crystal; space group; system; functional; remark; formation enthalpy [eV]
Mg₄As₃ (magnesium arsenide); #220; neutral As vacancy defect (Vac_As), 56-atom cell, Mg-rich growth conditions; r2SCAN; -; -1.80
CdPbOCl₂; #14; neutral Cl vacancy defect (Vac_Cl) (2-fold site), 40-atom cell, chemical potentials of the pure elements; PBEsol; -; 3.25
Mn₂Fe₅Ni₃ intermetallic; #10; neutral Ni antisite on the Mn site (Ni_Mn), 40-atom cell, chemical potentials of the pure elements; BEEF-vdW; doubtful: it includes the strain energy of another functional's geometry; -0.73
InGa5Al2N8; P-42m; neutral Al interstitial, 32-atom cell, from the pure elements; PBEsol; -; 5.83
TaNbP2; Pc; neutral P interstitial, 32-atom cell, from the pure elements; HSE06; doubtful: it includes the strain energy of another functional's geometry; 4.13
Ta₄FeP (tantalum iron phosphide); #124; neutral Fe vacancy defect (Vac_Fe), 24-atom cell, chemical potentials of the pure elements; r²SCAN+rVV10; -; 2.34
H2HgNCl; Pmma; neutral N vacancy, 40-atom cell, from the pure elements; PBEsol+D3(BJ); doubtful: it includes the strain energy of another functional's geometry; 3.79
HfTiIr2Co2Zn2; P-4m2; neutral Co vacancy, 32-atom cell, from the pure elements; PBEsol; -; 1.28
Sr₈Sb₅S; #82; neutral Sb vacancy defect (Vac_Sb) (site 1 of 2), 28-atom cell, chemical potentials of the pure elements; PBEsol; -; 1.43
LaTa₂Ir₂ intermetallic; #139; neutral Ir antisite on the Ta site (Ir_Ta), 25-atom cell, chemical potentials of the pure elements; optB88-vdW; doubtful: it includes the strain energy of another functional's geometry; 0.44
W3MoS6Se2; P-6m2; neutral Se-on-S antisite (site 3 of 3), 36-atom cell, from the pure elements; LDA; doubtful: it includes the strain energy of another functional's geometry; 0.73
Al₆P₂As₃Sb; #25; neutral P vacancy defect (Vac_P) (site 2 of 2), 24-atom cell, chemical potentials of the pure elements; r2SCAN; -; 4.50
scandium monotelluride; #129; neutral Te antisite on the Sc site (Te_Sc), 32-atom cell, Sc-rich growth conditions; PBEsol; -; 4.14
Ti₅Pt₃Ni₂Ge₅ (titanium platinum nickel germanide); #5; neutral Ge vacancy defect (Vac_Ge) (site 3 of 3), 30-atom cell, chemical potentials of the pure elements; PET-OMat-S (machine-learned potential); -; 3.77
Sn₂Sb₂Te₅; #164; neutral H interstitial defect (Hᵢ), 36-atom cell, chemical potentials of the pure elements; rev-vdW-DF2; -; 1.16
Ag2ZnSnS2Te2; Fmm2; neutral Sn-on-Te antisite, 32-atom cell, from the pure elements; r²SCAN+SOC; doubtful: it includes the strain energy of another functional's geometry; 0.48
Hf₂Nb₂WC₅ (hafnium niobium tungsten carbide); #160; neutral O interstitial defect (Oᵢ), 40-atom cell, chemical potentials of the pure elements; r2SCAN; doubtful; 1.95
Zr2PbO2; I4/mmm; neutral B interstitial, 25-atom cell, from the pure elements; r²SCAN+rVV10; -; 0.90
Nb₂VWC₃ (niobium vanadium tungsten carbide); #160; neutral Nb interstitial (Nbᵢ), 28-atom cell, chemical potentials of the pure elements; r2SCAN; doubtful: a label or description may not fit the structure that was computed; 4.23
Ca2TiVO6; C2/m; neutral Ti vacancy, 40-atom cell, from the pure elements; r2SCAN; -; 7.70
GaAlP₂ (gallium aluminum phosphide); #11; neutral Ga antisite on the Al site (Ga_Al), 32-atom cell, chemical potentials of the pure elements; PBEsol; -; 0.07
NiHg₂TeO₆; #148; neutral Te antisite on the Hg site (Te_Hg), 40-atom cell, chemical potentials of the pure elements; r²SCAN+rVV10; "not the ground state; doubtful: it includes the strain energy of another functional's geometry"; 0.46
Cu₂SiSe₄; #121; neutral Cu vacancy defect (Vac_Cu), 35-atom cell, chemical potentials of the pure elements; SevenNet-0 (machine-learned potential); -; 1.18
ScHfAl₄ intermetallic; #216; neutral Hf vacancy defect (Vac_Hf), 48-atom cell, chemical potentials of the pure elements; LDA; doubtful: it includes the strain energy of another functional's geometry; 2.54